Task: estimate the rev-vdW-DF2 result for an ordered monolayer of the alkyne C12H5F17 (R-C≡CH → RCC* + ½ H2, R = 1H,1H,2H,2H-perfluorodecyl) on bare Cu(111) surface (packing density 3.64 molecules/nm², 2 per supercell) (remark: this kind of calculation missed its lab check; such tilts were far too large).
Answer: mean tilt of the tails from the surface normal 31.5 degrees

Q: What does rev-vdW-DF2 give for an ordered monolayer of the amine C4H11N (R-NH2 → RNH2*, R = butyl) on anatase-type TiO₂ with a clean exposed (101) plane (packing density 3.45 molecules/nm², 2 per supercell) (remark: this kind of calculation missed its lab check; such tilts were far too large)?
A: The mean tilt of the tails from the surface normal is 63 degrees.